DFT results

RbCdUBr6 in P-31c by r2SCAN+U → average Bader charge of Rb 0.88 e, average Bader charge of Cd 1.11 e, average Bader charge of U 2.04 e, average Bader charge of Br -0.67 e
C₁₅H₂₁BrO₂ in P2₁ by r2SCAN+rVV10 → volume 8 Å³ per atom